Within r2SCAN, an In atom (bonded to 5 O; 3.03 Å from the defect) at an O vacancy holding one H (charge -1; as H on metal; the missing O was bonded to 1 In, 1 Ga and 2 Zn; nearest metals Zn at 1.8 Å, In at 2.0 Å, Ga at 2.2 Å, Zn at 2.3 Å and In at 3.4 Å) in amorphous InGaZnO4 (cooled at 270 K/ps) (remark: not checked against measurements; a learned potential made the glass; it may ionize in a larger cell; metals trap two of the electrons, and in HSE06 such forms are almost never as stable as charge +1; includes a lasting rearrangement of the glass; without the cell's charged background, about 0.2 eV higher per unit of positive charge; with the core hole its sign may differ) is found to have an In 1s BE shift (initial state only) vs. mean In BE of the defect-free film of 0.16 eV and an initial-state In 1s core-level binding energy shift relative to the same atom in the defect-free structure of -0.17 eV.